* HCl-modified H:Si(100)-(2×1) (3.4 added HCl/nm², originally one H per dimer atom), recoil ejection of Cl from the surface, 1.18 nm² slab at 0 K, outermost Cl with 1 bond to substrate Si, launched at 4.685 eV along the outward normal, single run: r2SCAN molecular dynamics gain in potential energy (at 10.31 fs) 0.57 eV, gain in potential energy (at 22.53 fs) 1.46 eV, gain in potential energy (at 37.93 fs) 2.21 eV, gain in potential energy (at 59.93 fs) 2.79 eV, gain in potential energy (at 136.93 fs) 3.60 eV
* loss of one F atom from adsorbed SiHF2 to the surface, forming SiHF* and F*, on Si-terminated TiSi2 (C54) (111): RPBE//rev-vdW-DF2 (remark: not checked against measurements) reaction energy (each species adsorbed separately) 0.09 eV